Simulation summary

| crystal | space group | theory | result |
|---|---|---|---|
| C8H13N3O5 | P21 | r2SCAN+rVV10 | electron mass (at 11° from [101]) 7.3 m_e; electron mass (along b) 17 m_e; electron mass (at 13° from [10−1]) 17 m_e |
| Ir2ZrHfSb2 | #6 | DFT-r2SCAN | electron mass (at 15° from the normal to the ab plane) 0.44 m_e; electron mass (along b) 0.46 m_e; electron mass (at 15° from a) 0.47 m_e |
| Cu2NaAsS4 | #121 | DFT-r2SCAN | electron mass (in the ab plane) 0.67 m_e; electron mass (along c) 0.52 m_e |
| C26H34N2O4 | #2 | r2SCAN+rVV10 | electron mass (at 2° from b) 19 m_e |
| ZnCeKSe3 | #63 | r2SCAN+rVV10 | electron mass (along a) 7.0 m_e; electron mass (along c) 26 m_e |
| NH4In(C2O4)2·2H2O | #180 | r2SCAN+rVV10 | electron mass (in the ab plane) 11 m_e; electron mass (along c) 11 m_e |
| C16H14Br2N2 | #14 | r2SCAN+rVV10 | electron mass (at 6° from c) 6.7 m_e; electron mass (along b) 27 m_e; electron mass (at 6° from the normal to the bc plane) 44 m_e |
| NbFr2OF5 | #107 | DFT-r2SCAN | electron mass (in the ab plane) 24 m_e |
| C20H14MnO10 | P-1 | r2SCAN+rVV10 | electron mass (at 14° from [10−1]) 2.9 m_e; electron mass (at 8° from [110]) 12 m_e; electron mass (at 14° from [1−11]) 46 m_e |
| TaCrO4 | #65 | r2SCAN+U | electron mass (along b) 0.43 m_e; electron mass (along c) 0.73 m_e; electron mass (along a) 6.6 m_e |
| NiMgGe2O6 | #15 | r2SCAN+U | electron mass (at 20° from the normal to the bc plane) 0.37 m_e; electron mass (across that direction) 0.38 m_e |
| Ta2Sr6O11 | #1 | DFT-r2SCAN | electron mass (at 3° from c) 0.64 m_e; electron mass (at 3° from [1−10]) 0.75 m_e; electron mass (at 7° from [110]) 0.81 m_e |
| Ga2TeSe2 | #9 | r2SCAN+rVV10 | electron mass (at 7° from the normal to the ab plane) 0.17 m_e; electron mass (along b) 0.21 m_e; electron mass (at 7° from a) 0.24 m_e |
| AgIrCl6 | C2 | r2SCAN+rVV10 | electron mass (along b) 4.0 m_e; electron mass (along a) 4.9 m_e |
| cristobalite-like GeSe2 | #122 | r2SCAN+rVV10 | electron mass (in the ab plane) 0.73 m_e; electron mass (along c) 0.55 m_e |
| CuY2KBr8 | #2 | r2SCAN+rVV10 | electron mass (along c) 0.50 m_e; electron mass (at 4° from a) 23 m_e |
| Ir2RaO6 | #162 | DFT-r2SCAN | electron mass (in the ab plane) 0.73 m_e; electron mass (along c) 3.4 m_e |
| alluaudite-type AgMn3H2As3O12 | - | r2SCAN+U | electron mass (at 16° from the normal to the bc plane) 0.40 m_e; electron mass (across that direction) 0.42 m_e |
| TaURbS6 | #149 | r2SCAN+rVV10 | electron mass (in the ab plane) 45 m_e |
| C15H12Cl2N2 | P-1 | r2SCAN+rVV10 | electron mass (at 10° from [11−1]) 1.7 m_e; electron mass (at 7° from [011]) 2.5 m_e; electron mass (at 17° from the normal to the bc plane) 6.2 m_e |
| DyTmO4H2 | #6 | DFT-r2SCAN | electron mass (along b) 0.40 m_e; electron mass (normal to the bc plane) 0.49 m_e; electron mass (along c) 0.54 m_e |
| AgFrO | #139 | r2SCAN+rVV10 | electron mass (in the ab plane) 0.31 m_e; electron mass (along c) 2.7 m_e |
| YPmRb2Se4 | #10 | r2SCAN+rVV10 | electron mass (along b) 0.47 m_e; electron mass (along a) 0.52 m_e; electron mass (normal to the ab plane) 0.73 m_e |
| IrK3F8 | #139 | DFT-r2SCAN | electron mass (in the ab plane) 19 m_e; electron mass (along c) 44 m_e |